| crystal | theory | shortest C–Ir bond length between adsorbate and surface [angstrom] | shortest N–Ir bond length between adsorbate and surface [angstrom] | carbon–carbon bond length in the adsorbate [angstrom] | adsorbate C–N bond length [angstrom] |
|---|---|---|---|---|---|
| CH3C(CH)(CH3)NH2 adsorbed on Ir(111) | rev-vdW-DF2 | 2.08 | 2.13 | 1.53 | 1.51 |